{"formula": "manganese antimonate (MnSb2O6)", "sg": "P-31m", "xc": "DFT-r2SCAN", "density [g/cm³]": 5.99, "energy above competing phases [meV/atom]": 42, "cohesive energy [eV/atom]": 4.47}
{"formula": "As8 La7", "sg": "P-1", "xc": "r2SCAN+rVV10", "density [g/cm³]": 6.02, "cohesive energy [eV/atom]": 5.29, "states at Fermi level [per eV per atom]": 0.058}
{"formula": "C2 Hf3 Pt1", "sg": "C2/m", "xc": "DFT-r2SCAN", "bulk modulus [GPa]": 200}
{"formula": "Sn2 V2 Zn1", "sg": "Pm", "xc": "DFT-r2SCAN", "net magnetic moment [μB/atom]": 0.01}